According to r²SCAN, Y2MnAgC in No. 123 has a bare conduction-electron plasma energy Ep of 2.96 eV, a smallest principal Drude plasma energy ħω_p of 2.85 eV, a lowest bulk plasmon energy of 6.66 eV, a solar absorptivity of the opaque material of 51 %, a daylight transmittance of a 10 nm film of 33 % and a spectral width of the hyperbolic regime of 0.00 eV. At the r²SCAN level, CaMgRh in No. 74 shows a bare conduction-electron plasma energy Ep of 4.27 eV, a smallest principal Drude plasma energy ħω_p of 3.63 eV, a lowest bulk plasmon energy of 7.95 eV, a plasmonic quality factor −ε1/ε2 at 633 nm of 0.27, a solar absorptivity of the opaque material of 42 % and a daylight transmittance of a 10 nm film of 33 %. At the r²SCAN level, ZrNb2Ga4 in No. 139 shows a bare conduction-electron plasma energy Ep of 2.49 eV, a lowest bulk plasmon energy of 16.65 eV, a solar absorptivity of the opaque material of 45 %, a daylight transmittance of a 10 nm film of 25 %, a spectral width of the hyperbolic regime of 0.00 eV and a mean interband ε″ (800–2500 nm) of 40. At the r²SCAN level, TiWB3 in No. 63 shows a bare conduction-electron plasma energy Ep of 4.92 eV, a smallest principal Drude plasma energy ħω_p of 4.68 eV, a plasmonic quality factor −ε1/ε2 at 633 nm of 0.01, a solar absorptivity of the opaque material of 39 %, a daylight transmittance of a 10 nm film of 21 % and a spectral width of the hyperbolic regime of 0.00 eV. According to r²SCAN, Rh2WIn in P4/mmm has a bare conduction-electron plasma energy Ep of 5.79 eV, a smallest principal Drude plasma energy ħω_p of 5.71 eV, a lowest bulk plasmon energy of 13.41 eV, a plasmonic quality factor −ε1/ε2 at 633 nm of 0.13, a solar absorptivity of the opaque material of 38 % and a daylight transmittance of a 10 nm film of 18 %. At the r²SCAN level, MgZrCuAu in No. 216 shows a bare conduction-electron plasma energy Ep of 4.15 eV, a lowest bulk plasmon energy of 13.36 eV, a plasmonic quality factor −ε1/ε2 at 633 nm of 0.01, a solar absorptivity of the opaque material of 45 %, a daylight transmittance of a 10 nm film of 33 % and a mean interband ε″ (800–2500 nm) of 36. At the r²SCAN level, SrAu10Ga2 in No. 69 shows a bare conduction-electron plasma energy Ep of 4.90 eV, a smallest principal Drude plasma energy ħω_p of 4.15 eV, a plasmonic quality factor −ε1/ε2 at 633 nm of 1.0, a solar absorptivity of the opaque material of 27 %, a daylight transmittance of a 10 nm film of 28 % and a spectral width of the hyperbolic regime of 0.00 eV. At the r²SCAN level, HfPd4Zn3 in No. 51 shows a bare conduction-electron plasma energy Ep of 3.96 eV, a smallest principal Drude plasma energy ħω_p of 2.68 eV, a lowest bulk plasmon energy of 12.43 eV, a plasmonic quality factor −ε1/ε2 at 633 nm of 0.24, a solar absorptivity of the opaque material of 41 % and a daylight transmittance of a 10 nm film of 33 %. At the r²SCAN level, Hf2OsH2 in No. 139 shows a bare conduction-electron plasma energy Ep of 2.72 eV, a lowest bulk plasmon energy of 16.83 eV, a solar absorptivity of the opaque material of 55 %, a daylight transmittance of a 10 nm film of 28 %, a spectral width of the hyperbolic regime of 0.00 eV and a mean interband ε″ (800–2500 nm) of 19. At the r²SCAN level, WRhIr in P21/m shows a bare conduction-electron plasma energy Ep of 4.42 eV, a smallest principal Drude plasma energy ħω_p of 3.36 eV, a solar absorptivity of the opaque material of 37 %, a daylight transmittance of a 10 nm film of 10 %, a spectral width of the hyperbolic regime of 0.00 eV and a mean interband ε″ (800–2500 nm) of 49. At the r²SCAN level, Y2FeCo3Si4 in P-4m2 shows a bare conduction-electron plasma energy Ep of 3.67 eV, a smallest principal Drude plasma energy ħω_p of 3.32 eV, a lowest bulk plasmon energy of 17.30 eV, a plasmonic quality factor −ε1/ε2 at 633 nm of 0.13, a solar absorptivity of the opaque material of 47 % and a daylight transmittance of a 10 nm film of 40 %. According to r²SCAN, Sc3NiRu2Ga3 in No. 189 has a bare conduction-electron plasma energy Ep of 3.95 eV, a smallest principal Drude plasma energy ħω_p of 3.13 eV, a lowest bulk plasmon energy of 14.73 eV, a solar absorptivity of the opaque material of 39 %, a daylight transmittance of a 10 nm film of 22 % and a spectral width of the hyperbolic regime of 0.00 eV. At the r²SCAN level, La2Rh4AuGe3 in No. 115 shows a bare conduction-electron plasma energy Ep of 3.52 eV, a smallest principal Drude plasma energy ħω_p of 2.14 eV, a lowest bulk plasmon energy of 13.38 eV, a plasmonic quality factor −ε1/ε2 at 633 nm of 0.01, a solar absorptivity of the opaque material of 43 % and a daylight transmittance of a 10 nm film of 26 %. According to r²SCAN+rVV10, Au2SnBi in No. 59 has a bare conduction-electron plasma energy Ep of 6.50 eV, a smallest principal Drude plasma energy ħω_p of 6.33 eV, a lowest bulk plasmon energy of 11.40 eV, a plasmonic quality factor −ε1/ε2 at 633 nm of 1.0, a solar absorptivity of the opaque material of 24 % and a daylight transmittance of a 10 nm film of 23 %. At the r²SCAN level, ScZr4Pt5Sn5 in R3m shows a bare conduction-electron plasma energy Ep of 1.40 eV, a smallest principal Drude plasma energy ħω_p of 0.98 eV, a lowest bulk plasmon energy of 14.08 eV, a solar absorptivity of the opaque material of 59 %, a daylight transmittance of a 10 nm film of 22 % and a spectral width of the hyperbolic regime of 0.00 eV. At the r²SCAN+rVV10 level, Ba2CaPd4Bi3 in No. 115 shows a bare conduction-electron plasma energy Ep of 3.05 eV, a smallest principal Drude plasma energy ħω_p of 2.17 eV, a lowest bulk plasmon energy of 11.02 eV, a solar absorptivity of the opaque material of 52 %, a daylight transmittance of a 10 nm film of 42 % and a spectral width of the hyperbolic regime of 0.00 eV. According to r²SCAN, La3ScNi8 in No. 160 has a bare conduction-electron plasma energy Ep of 2.71 eV, a smallest principal Drude plasma energy ħω_p of 2.46 eV, a lowest bulk plasmon energy of 11.19 eV, a plasmonic quality factor −ε1/ε2 at 633 nm of 0.03, a solar absorptivity of the opaque material of 39 % and a daylight transmittance of a 10 nm film of 18 %. According to r²SCAN, Cu2Mo3Se4 in No. 2 has a bare conduction-electron plasma energy Ep of 0.98 eV, a smallest principal Drude plasma energy ħω_p of 0.64 eV, a solar absorptivity of the opaque material of 62 %, a daylight transmittance of a 10 nm film of 30 % and a mean interband ε″ (800–2500 nm) of 5.7. According to r²SCAN, Y2IrGa in P4/mmm has a bare conduction-electron plasma energy Ep of 4.83 eV, a lowest bulk plasmon energy of 12.53 eV, a solar absorptivity of the opaque material of 44 %, a daylight transmittance of a 10 nm film of 29 %, a spectral width of the hyperbolic regime of 0.00 eV and a mean interband ε″ (800–2500 nm) of 30. According to r²SCAN, Cu4Au4Ga in I4/mmm has a bare conduction-electron plasma energy Ep of 7.47 eV, a smallest principal Drude plasma energy ħω_p of 7.36 eV, a plasmonic quality factor −ε1/ε2 at 633 nm of 2.0, a solar absorptivity of the opaque material of 21 %, a daylight transmittance of a 10 nm film of 42 % and a spectral width of the hyperbolic regime of 0.00 eV. At the r²SCAN level, YAg2Zn9 in R-3m shows a bare conduction-electron plasma energy Ep of 3.78 eV, a smallest principal Drude plasma energy ħω_p of 3.53 eV, a lowest bulk plasmon energy of 11.69 eV, a solar absorptivity of the opaque material of 36 %, a daylight transmittance of a 10 nm film of 14 % and a spectral width of the hyperbolic regime of 0.00 eV. At the r²SCAN level, LaIr2B2N in No. 139 shows a bare conduction-electron plasma energy Ep of 3.67 eV, a smallest principal Drude plasma energy ħω_p of 3.57 eV, a lowest bulk plasmon energy of 17.98 eV, a solar absorptivity of the opaque material of 55 %, a daylight transmittance of a 10 nm film of 30 % and a spectral width of the hyperbolic regime of 0.00 eV. At the r²SCAN level, Y8AsP4S3 in No. 166 shows a bare conduction-electron plasma energy Ep of 4.56 eV, a smallest principal Drude plasma energy ħω_p of 4.45 eV, a lowest bulk plasmon energy of 1.55 eV, a transparency window width above the plasmon energy of 0.35 eV, a solar absorptivity of the opaque material of 56 % and a daylight transmittance of a 10 nm film of 66 %. At the r²SCAN level, Cu2IrGa in No. 123 shows a bare conduction-electron plasma energy Ep of 5.52 eV, a smallest principal Drude plasma energy ħω_p of 3.50 eV, a lowest bulk plasmon energy of 17.79 eV, a plasmonic quality factor −ε1/ε2 at 633 nm of 0.41, a solar absorptivity of the opaque material of 39 % and a daylight transmittance of a 10 nm film of 29 %. According to r²SCAN, Ba2CuAl in Amm2 has a bare conduction-electron plasma energy Ep of 2.44 eV, a smallest principal Drude plasma energy ħω_p of 1.82 eV, a lowest bulk plasmon energy of 8.10 eV, a plasmonic quality factor −ε1/ε2 at 633 nm of 0.02, a solar absorptivity of the opaque material of 48 % and a daylight transmittance of a 10 nm film of 32 %. At the r²SCAN level, Mg3Pd3AgZn2 in No. 189 shows a bare conduction-electron plasma energy Ep of 5.97 eV, a smallest principal Drude plasma energy ħω_p of 5.56 eV, a lowest bulk plasmon energy of 11.02 eV, a plasmonic quality factor −ε1/ε2 at 633 nm of 0.56, a solar absorptivity of the opaque material of 29 % and a daylight transmittance of a 10 nm film of 31 %. At the r²SCAN level, BaAg2In9 in No. 191 shows a bare conduction-electron plasma energy Ep of 5.60 eV, a smallest principal Drude plasma energy ħω_p of 5.28 eV, a lowest bulk plasmon energy of 10.37 eV, a plasmonic quality factor −ε1/ε2 at 633 nm of 1.3, a solar absorptivity of the opaque material of 20 % and a daylight transmittance of a 10 nm film of 19 %. At the r²SCAN level, Zr2Ru5SiB2 in No. 127 shows a bare conduction-electron plasma energy Ep of 3.40 eV, a smallest principal Drude plasma energy ħω_p of 2.27 eV, a lowest bulk plasmon energy of 22.63 eV, a solar absorptivity of the opaque material of 50 %, a daylight transmittance of a 10 nm film of 21 % and a spectral width of the hyperbolic regime of 0.00 eV. At the r²SCAN level, LaIrSi2 in Cmcm shows a bare conduction-electron plasma energy Ep of 4.65 eV, a smallest principal Drude plasma energy ħω_p of 2.57 eV, a lowest bulk plasmon energy of 15.71 eV, a solar absorptivity of the opaque material of 44 %, a daylight transmittance of a 10 nm film of 33 % and a spectral width of the hyperbolic regime of 0.00 eV. At the r²SCAN level, BaCu2Sb2 in No. 139 shows a bare conduction-electron plasma energy Ep of 3.72 eV, a smallest principal Drude plasma energy ħω_p of 1.68 eV, a lowest bulk plasmon energy of 12.47 eV, a solar absorptivity of the opaque material of 51 %, a daylight transmittance of a 10 nm film of 27 % and a spectral width of the hyperbolic regime of 0.15 eV. At the r²SCAN level, Pt4Au2Si7 in No. 12 shows a bare conduction-electron plasma energy Ep of 3.67 eV, a smallest principal Drude plasma energy ħω_p of 1.57 eV, a lowest bulk plasmon energy of 19.07 eV, a solar absorptivity of the opaque material of 44 %, a daylight transmittance of a 10 nm film of 25 % and a spectral width of the hyperbolic regime of 0.27 eV. At the r²SCAN+rVV10 level, Y4Sb3S in No. 65 shows a bare conduction-electron plasma energy Ep of 3.59 eV, a smallest principal Drude plasma energy ħω_p of 3.52 eV, a lowest bulk plasmon energy of 0.94 eV, a transparency window width above the plasmon energy of 0.00 eV, a solar absorptivity of the opaque material of 63 % and a daylight transmittance of a 10 nm film of 41 %.